Calculated properties

Task: estimate the PBEsol result for Ni_4 on Si(111):CH3, one CH3 per outermost Si atom (lowest-energy isomer identified, without surface reaction) (remark: the same calculation in r2SCAN+rVV10 missed its lab check; an atom lies within the surface; may include a change of the surface itself; the lowest form lies wholly beneath the top layer; the flat form isn't level).
Answer: E_detach (one atom to an isolated adatom) 0.56 eV